With HSE06, we obtain for Ag2HgGeSe3S (Cm) a calculated direct gap E_g^dir of 0.83 eV.
With r²SCAN, we obtain for the (01-3) surface of LaTi7Ta8C16 (P-1) a surface formation energy of 1.3 J m-2.
Calculations on LaCa₂GeN (001) (P4/mmm, No. 123) with r²SCAN yield a surface formation energy of 0.9 J m-2.
With BEEF-vdW, on RPBE's structures, we obtain for GaMn₂C MAX phase (101̄0) (P6₃/mmc, No. 194) a ΔE_ads of H* (DFT, BEEF-vdW) of 0.03 eV.
With r²SCAN, we obtain for Bi₅Sr₃ (021) (Fdd2, No. 43) a surface formation energy of 0.4 J m-2.
Calculations on the (011) surface of Ca3Au4Ga4 (Immm) with r²SCAN yield a surface formation energy of 0.8 J m-2.
Calculations on iron replacing aluminum (FeAl) in ordered In₀.₂₅Al₀.₇₅Sb (P4̄3m, No. 215) with the study of a defect (r2SCAN+rVV10, against HSE06's band edges) yield a ΔH_f of the defect at E_F = E_VBM + E_g/2 in its most favorable growth limit of 1.28 eV.
Calculations on low-temperature Li₃AsO₄ with PBE0 yield a V/N of 10 Å³/atom.
Calculations on Cu5Cr2O10 (P-1) with r2SCAN+U yield an E_f of -1.2 eV atom⁻¹.
Calculations on HfTeSe (P3m1, No. 156) with r2SCAN+rVV10 yield a density of 7.60 g/cm^3, an energy above the lowest-energy combination of other phases of 8 meV atom⁻¹, an energy of cohesion of 5.22 eV atom⁻¹ and a D(E_F) of 0.03 per eV per atom.
Calculations on Ni₅Co₅Fe₂ (Pmm2, No. 25) with r²SCAN yield an E_f of -0.1 eV atom⁻¹.
With HSE06+D3, we obtain for ordered ZnTe₀.₂₅Se₀.₇₅ (Pmm2, No. 25) an E_f of -0.7 eV atom⁻¹.